Simulation summary

crystal & theory & shortest tungsten-tungsten bond from adsorbate to surface [Å] & shortest adsorbate-to-substrate N–W bond distance [Å] & shortest adsorbate-to-substrate O–W bond distance [Å] & d(W–N) in the adsorbate [Å] & d(C–N) in the adsorbate [Å] & d(W–O) in the adsorbate [Å] \\
\hline
WO(N(CH$_3$)$_2$) on the (110) surface of tungsten & rev-vdW-DF2 & 2.54 & 2.24 & 1.97 & 2.14 & 1.48 & 1.90 \\